| Compound | Symmetry | Case | Theory | Remark | Result |
|---|---|---|---|---|---|
| chalcopyrite-type ZnGeP2 | - | point defect Ir_Ge, 1 in 8 | HSE06 hybrid DFT | - | calculated HOMO-LUMO gap 0.000 eV |
| ScVAu4 | P4/mmm, #123 | - | PBEsol+DMFT | - | long-time d-shell moment in the paramagnet (maximum over sites) 2.352 μB; largest unscreened (instantaneous) d-shell local moment 2.844 μB |
| MgPt2Al | P4/mmm | neutral Pt-on-Al antisite, 32-atom cell | DFT (PBEsol) | - | N(E) within ~0.4 eV of EF 0.262 states/eV per atom |
| MgLu2TiO6(11-20) | R-3, #148 | 5.4 Å film | r2SCAN+rVV10 | - | ionization energy 6.47 eV |
| Hf2STe3 | C2/m | sheet, 1 layer | HSE06+D3(BJ) | - | E_vac − E_CBM 4.65 eV |
| Zr3AlCN | P-3m1, #164 | - | optB88-vdW | - | N(E) within ~0.4 eV of EF 0.392 states/eV per atom |
| HfNi2Si2 | P4/nmm, #129 | point defect Zr_Hf, 1 in 8 | DFT (PBEsol) | - | energy of substitution -0.31 eV |
| FrHO | Cmc21, #36 | point defect v_O[0], 36-atom cell | HISS | - | calculated largest spacing between adjacent energy levels near the Fermi level 4.463 eV; calculated HOMO-LUMO gap 4.463 eV |
| NbS2H | R3m | sheet, 1 layer | r2SCAN meta-GGA | - | ionization energy 6.93 eV |
| PtSi3P2 | P1, #1 | point defect Sb_Si (site 3 of 6), 1 in 24 | r2SCAN+SOC | doubtful: it includes the strain energy of another functional's geometry | energy of substitution 1.98 eV |
| Nb4Rh(10-11) | R-3m, #166 | 11.4 Å film | rev-vdW-DF2 | - | N(E) within ~0.2 eV of EF 1.035 states/eV per atom |
| rock-salt InTe | - | point defect v_Te[0], 32-atom cell, In-rich | r2SCAN meta-GGA | - | E_form 0.75 eV |
| Ti2PtS4Se2 | Cm | - | r2SCAN+D3(BJ) | - | hole eff. mass (directional harmonic avg.) 0.455 m_e |
| Ti7Ni3 | P63mc, #186 | - | DFT (PBEsol) | - | N(E) within ~0.4 eV of EF 1.307 states/eV per atom; VRH shear modulus G 20.77 GPa; E_VRH 59.37 GPa; elastic stiffness constant C11 167.9 GPa; elastic stiffness constant C12 133.7 GPa; elastic stiffness constant C13 126.0 GPa |
| BaCaAg2SeTeF2 | Imm2, #44 | - | HSE12 | - | calculated bandgap 2.09 eV |
| Ge3Si | Pmmn | neutral Ge vacancy (next to 3 Ge and 1 Si), 32-atom cell, Si-rich | DFT (PBEsol) | - | E_form 2.86 eV |
| CaAu2In2 | I4/mmm | (100) surface, 8.6 Å film | r2SCAN meta-GGA | - | vacuum work function 3.93 eV |
| Sr2CuWO6(100) | I4/m, #87 | 5.4 Å film | HSE06 hybrid DFT | - | maximum site-projected spin moment 0.673 μB |
| La3Pt2Si4(110) | C2/m, #12 | 7.8 Å film | DFT (PBEsol) | - | N(E) within ~0.2 eV of EF 0.675 states/eV per atom |
| V3W3Mo | P-1 | - | DFT (PBEsol) | - | ΔHf -0.09 eV per atom |
| Pt3Pd7 | P-1, #2 | - | HISS | - | N(E) within ~0.4 eV of EF 1.046 states/eV per atom |
| In10N2AsP5Sb2 | Pm, #6 | - | PET-OMAD-S (machine-learned potential) | - | mean atomic volume 25.1 Å3/atom |
| Mg4PdZn2 | - | film with its surfaces parallel to the (0001) planes, about 7 Å thick (on the ordered crystal's own axes) | BEEF-vdW | - | calculated bandgap 0.00 eV |
| Hf3Zr2N4(110) | C2/m, #12 | 9.0 Å film | r2SCAN meta-GGA | - | vacuum work function 3.53 eV |